formula  symmetry  functional  energy of mixing from GaP and InP in the P42/mnm structure [meV/atom]
In3GaP4 (indium gallium phosphide)  Amm2  SevenNet-l3i5 (machine-learned potential)  12.45